PBEsol on HSE06 geometries run on wurtzite AlN (space group P6_3mc), Y_Al-Vac_N complex, charge -2, spin 1/2, about Cs symmetry, nucleus: N with 4 Al at 1.86 to 1.99 Å, 3.53 Å from the atom with the most spin, mean of 2 alike finished: ¹⁴N isotropic hyperfine coupling constant = 31.3 MHz, ¹⁴N dipolar HFCC A_dip (A∥ = A_iso + 2A_dip) = 2.38 MHz, net unpaired spin inside the atomic Voronoi polyhedron = 0.064 electrons